First-principles data

MgAuF<sub>5</sub> (P-1, triclinic), neutral F monovacancy (site 2 of 3), 28-atom supercell, referenced to the pure elements by WC (remark: doubtful: it includes the strain energy of another functional's geometry) → E<sub>f</sub> 3.0 eV
HfIrGa<sub>5</sub> (P4/mmm, tetragonal) by rVV10 → average DOS within approximately ±0.4 eV of the Fermi level 0.373 states/eV per atom
Pt<sub>2</sub>Ag (P3, trigonal), Au at the Pt position (site 1 of 4), substitution level 1/24 by HSEsol → average DOS within approximately ±0.4 eV of the Fermi level 0.545 states/eV per atom
ScNi<sub>4</sub>Au (F-43m, cubic), neutral Au-on-Ni antisite, 24-atom supercell, referenced to the pure elements by DFT (r2SCAN) → E<sub>f</sub> 0.2 eV
Ca<sub>2</sub>Pd<sub>2</sub>Bi (C2/c, monoclinic) by DFT-PBEsol → average DOS within approximately ±0.2 eV of the Fermi level 0.459 states/eV per atom
Zn2SSe (P1) by AM05 → calculated max. energy gap near E<sub>F</sub> 1.750 eV, calculated energy separation between the highest filled and lowest empty states 1.750 eV
Ti8Si (I4/mmm) by hybrid DFT (HSE06) (remark: doubtful: it includes the strain energy of another functional's geometry) → E<sub>form</sub> -0.2 eV/atom
Fe<sub>2</sub>TlSe<sub>2</sub> (I4/mmm, tetragonal), Cu at the Fe position, substitution level 1/10 by MACE-MPA-0 (machine-learned potential) → energy of substitution -0.1 eV
Y<sub>2</sub>IrIn (P4/mmm, tetragonal), Cd at the In position, substitution level 1/8 by hybrid DFT (HSE06) (remark: doubtful: it includes the strain energy of another functional's geometry) → energy of substitution 0.3 eV
Ga<sub>2</sub>Mg<sub>5</sub>Bi (I4/mmm, tetragonal) by DFT-PBEsol → calculated E<sub>g</sub> 0.0 eV
YZr<sub>2</sub>Ni<sub>9</sub> (P4/mmm, tetragonal), neutral Y monovacancy, supercell of 48 atoms by LDA (VWN) (remark: doubtful) → average DOS within approximately ±0.4 eV of the Fermi level 0.885 states/eV per atom
Ba<sub>5</sub>Ga (P4/mmm, tetragonal) by DFT (r2SCAN) → average DOS within approximately ±0.2 eV of the Fermi level 1.411 states/eV per atom
Hf<sub>3</sub>Zn<sub>2</sub> (P4/mmm, tetragonal), (101) facet, 9.5 Å thick film by DFT (r2SCAN) → work function φ 4.0 eV
Y4Co4InGa (P4/m) by DFT-PBEsol → volume per atom 18 Å3/atom
WMoS2Se2 (P-6m2), Cr substituting for W (next to 6 S), 1 in 6 by MS-B86bl (remark: doubtful: it includes the strain energy of another functional's geometry) → energy of substitution 0.9 eV
TiW (Cmme, orthorhombic), (010) facet, 9.1 Å thick film by EAM (force field) → surface formation energy 1.9 J m-2
fergusonite yttrium orthoniobate by DFT-PBEsol → modulus of rigidity (Hill average) 68.37 GPa, VRH Young's modulus 178.8 GPa, isotropic Poisson ratio (VRH) 0.307, longitudinal acoustic velocity (polycrystalline average) 6.605 km s⁻¹, transverse wave speed c<sub>T</sub> in a polycrystalline solid 3.483 km s⁻¹, Θ<sub>D</sub> (elastic) 505.4 K
1T-TiSSe (P3m1, trigonal), freestanding sheet, 1-layer slab by r2SCAN+D3(BJ) → average DOS within approximately ±0.2 eV of the Fermi level 0.227 states/eV per atom
Hg<sub>4</sub>TeSO<sub>8</sub> (P2, monoclinic) by mBJ → conduction-band effective mass 0.42 m0
WFe<sub>2</sub>Ni (I-4m2, tetragonal), (100) facet, 3.6 Å thick film by hybrid DFT (HSE06) → calculated E<sub>g</sub> 0.0 eV
Ba<sub>8</sub>Ir<sub>4</sub>Cu<sub>3</sub>Au (R3m, rhombohedral) by DFT (r2SCAN) → volume per atom 36 Å3/atom
cubic Laves phase ytterbium dialuminide, neutral Al monovacancy, Yb-rich environment, 24 atoms per supercell by BEEF-vdW → E<sub>f</sub> 1.0 eV
BaSr<sub>3</sub>O<sub>8</sub> (Pmm2, orthorhombic) by DD-RSH-CAM → calculated E<sub>g</sub> 6.7 eV
copper zinc tin selenide (Cu<sub>2</sub>ZnSnSe<sub>4</sub>) (Fmm2, orthorhombic) by DFT-PBEsol → R at 589 nm 29.09 %, index of refraction at 589 nm 3.106, 589 nm extinction coefficient 0.814, index of refraction at 193 nm 1.912, 193 nm extinction coefficient 2.128
MgCuO2 (Cmme), Ag substituting for Cu, 1 in 8 by DFT-PBEsol → energy of substitution 1.3 eV
Fe<sub>2</sub>PtNi (I4/mmm, tetragonal), Zn at the Fe position, substitution level 1/16 by hybrid DFT (HSE06) (remark: doubtful: the cells may be in different spin or electronic states, so their differences needn't come from the stated change) → average DOS within approximately ±0.4 eV of the Fermi level 0.266 states/eV per atom, spin polarization near the Fermi level -32.14 %, max. atomic spin moment m<sub>s</sub> 3.428 Bohr magnetons
Mg<sub>2</sub>Rh<sub>3</sub>In (Cmmm, orthorhombic), neutral Mg-on-Rh antisite (next to 2 In and 6 Mg), supercell of 54 atoms by DFT-PBEsol → average DOS within approximately ±0.4 eV of the Fermi level 0.431 states/eV per atom
Ba<sub>2</sub>Pd<sub>4</sub>AuSb<sub>3</sub> (P-4m2, tetragonal), neutral Pd monovacancy (site 1 of 3), supercell of 30 atoms by hybrid DFT (HSE06) → average DOS within approximately ±0.4 eV of the Fermi level 0.405 states/eV per atom
digallium tetraiodide (GaI<sub>2</sub>) (Cm, monoclinic) by r2SCAN+rVV10 → calculated max. energy gap near E<sub>F</sub> 2.533 eV, calculated energy separation between the highest filled and lowest empty states 2.533 eV
BNbO<sub>4</sub> (F-43m, cubic), (110) facet, 13.4 Å thick film by vdW-DF2 (remark: doubtful: it includes the strain energy of another functional's geometry) → surface formation energy 1.7 J m-2
Ti<sub>2</sub>Rh<sub>3</sub>Cu (P-3m1, trigonal), neutral Ti-on-Cu antisite, 36-atom supercell, referenced to the pure elements by DFT (r2SCAN) → E<sub>f</sub> -0.5 eV
HfNbZr<sub>2</sub>Ti<sub>4</sub>As<sub>4</sub> (Amm2, orthorhombic) by PET-MAD-S 1.6 (machine-learned potential) → modulus of rigidity (Hill average) 60.02 GPa, VRH Young's modulus 155.5 GPa, max. Γ phonon freq. (computed cell) 345.7 cm-1, ΔE<sub>mix</sub> vs. Cmcm HfZrTi<sub>2</sub>As<sub>2</sub> and Cmcm NbZrTi<sub>2</sub>As<sub>2</sub> -1.681 meV atom⁻¹, isotropic Poisson ratio (VRH) 0.295, longitudinal acoustic velocity (polycrystalline average) 5.221 km s⁻¹